DFT results

According to HSE, substitutional B on a threefold-coordinated C site with three Si neighbors near the 4H-SiC/SiO2 interface (polar faces) (1.0 Å from the SiO2/4H-SiC(000-1) C-face interface (interface 2), on the 4H-SiC side) (remark: one site in one model; not checked against measurements) has a passivation reaction energy (negative if exothermic) exchanging atoms with α-rhombohedral B and graphite (Fermi level at mid-gap of 4H-SiC) of 0.97 eV.